Simulation summary

Zr3AlO (Cmcm, no. 63), biaxially strained by +1.5% in the (001) plane by r2SCAN => longest Al bond length in the first coordination shell 2.927 Å, out-of-plane strain normal to (001) -1.135 %
Co2Al3 (I4/mmm, no. 139), at a pressure of 4.5 GPa by PBEsol (remark: doubtful) => longest Al bond length in the first coordination shell 2.915 Å